Calculated properties

## Cs2MgCdP2 [P-4m2], Ag substituting for Cd, 1 in 8
SOGGA results
ΔE_sub: 0.93 eV

## CoNiZnGe [F-43m], (110) surface, 6.0 Å film
BEEF-vdW results
remark: doubtful
magnetic moment: 0.00 μ_B/atom

## monoclinic HfSnS2Se2 [C2], Cl replacing S (Cl_S) (3-fold site), site fraction 1/8
r²SCAN results
unit-cell parameter a: 13.12 Å
unit-cell parameter b: 7.608 Å
lattice parameter c: 7.448 Å
mean distance between the dopant and its 3 nearest neighbours: 2.781 Å
ΔV_atom/V_atom: 1.532 %

## orthorhombic ZrIBr2 [Ama2], Te replacing I (Te_I), site fraction 1/8
r2SCAN+D3(BJ) results
remark: doubtful: the cells may differ in a second way, such as a distortion that only some of them made, so their differences needn't come from the stated change
ΔE_sub: 0.45 eV